* heavily lutetium-doped β-Ga2O3 (C2/m) with dopants occupying 4.17% of the gallium sites (1.6×10²¹ atoms/cm³), charge-neutral periodic doping, site bonded to 6 oxygen atoms, cell fixed to the undoped r2SCAN lattice, dopant site symmetry m, no spin-orbit interaction: LAK on r2SCAN geometries (remark: not checked against measurements) free carriers per dopant in the host bands 0.00
* zinc-blende carborundum, Ni on the Si site, 3C polytype, charge +1, spin 1/2, about C3v symmetry, nucleus: Si with 4 C at 1.87 to 1.89 Å, 3.13 Å from the atom with the most spin, mean of 3 alike: DD-PBE0 on HSE06 geometries ∫(ρ↑ − ρ↓) dV over the atom's Voronoi cell 0.013 electrons